First-principles data

demicheleite-(I) (BiSI)
functional: r²SCAN+rVV10
cohesive energy: 2.86 eV/atom

Ba3ThSe7 (Imm2)
functional: r²SCAN+rVV10
cohesive energy: 4.82 eV/atom

monoclinic AuSe (C2/m), on the r2SCAN structure
functional: AFQMC
cohesive energy: 3.10 eV/atom

half-Heusler HfNiSn
functional: r2SCAN meta-GGA
cohesive energy: 5.45 eV/atom

CuN3 (I41/a)
functional: r2SCAN meta-GGA
cohesive energy: 3.96 eV/atom

buetschliite (K2Ca(CO3)2)
functional: r²SCAN+rVV10
cohesive energy: 5.54 eV/atom

monoclinic TaCl4 (C2/m), on the r2SCAN+rVV10 structure
functional: RPA
cohesive energy: 4.00 eV/atom

monoclinic KBaB5O9 (P2_1/c)
functional: r2SCAN meta-GGA
cohesive energy: 6.45 eV/atom

pseudo-hollandite TlCr5Se8
functional: r2SCAN meta-GGA
cohesive energy: 3.66 eV/atom

tetragonal Fe2Ge3 (P-4c2)
functional: r²SCAN+rVV10
cohesive energy: 4.34 eV/atom

rhombohedral K3B6O10Cl (R3m)
functional: r2SCAN meta-GGA
cohesive energy: 6.00 eV/atom

half-Heusler ZrNiSn
functional: r2SCAN meta-GGA
cohesive energy: 5.29 eV/atom

orthorhombic BeSiN2
functional: r²SCAN+rVV10
cohesive energy: 6.03 eV/atom

hexagonal perovskite Ba5Ta4O15
functional: r2SCAN meta-GGA
cohesive energy: 6.81 eV/atom

m-GaTe
functional: r2SCAN meta-GGA
cohesive energy: 2.99 eV/atom

monoclinic BeAlSiO4(OH) (P2_1/c)
functional: r2SCAN meta-GGA
cohesive energy: 5.95 eV/atom

cubic IrSn2 (Fm-3m)
functional: r²SCAN+rVV10
cohesive energy: 5.16 eV/atom

AuI (P42/ncm)
functional: r²SCAN+rVV10
cohesive energy: 2.66 eV/atom
experiment: cohesive energy 117.4 kcal/mol, or 2.545 eV per atom (298 K)

L12 NbRh3, on the r2SCAN structure
functional: RPA
cohesive energy: 6.53 eV/atom

orthorhombic CaBi2 (Cmcm)
functional: r2SCAN meta-GGA
cohesive energy: 2.83 eV/atom

orthorhombic AlOCl (Pmmn)
functional: r2SCAN meta-GGA
cohesive energy: 5.21 eV/atom

Nb2SnC MAX phase
functional: r2SCAN meta-GGA
cohesive energy: 6.42 eV/atom

cubic SiB6
functional: r²SCAN+rVV10
cohesive energy: 5.58 eV/atom

Tl3AsS4 (Pnma)
functional: r2SCAN meta-GGA
cohesive energy: 3.00 eV/atom